α-cristobalite SiO2(101) with 4.9 single silanols per nm², reaction O-H* + Ge(OMe)4 → O-Ge(OMe)3* + MeOH (first ligand exchange), 1.63 nm² cell by transition-state theory on HSE06-D3(BJ)//r2SCAN+rVV10 (remark: r2SCAN+rVV10 missed its lab check on barriers) → lg(k/s⁻¹) for passage over the barrier from the adsorbed state at 100 °C 0.5, lg(k/s⁻¹) for passage over the barrier from the adsorbed state at 200 °C 2.9, lg(k/s⁻¹) for passage over the barrier from the adsorbed state at 300 °C 4.5, lg(k/s⁻¹) for passage over the barrier from the adsorbed state at 400 °C 5.6